EAM (force field) predicts that CoNi8 (I4/mmm) has a volume per atom of 10.9 Å3/atom.
HSE06 predicts that tetragonal Ba5Sb2OTe (P4/mmm) has a lowest q = 0 optical phonon frequency ν_opt (minus sign if imaginary) of -38.79 cm^-1.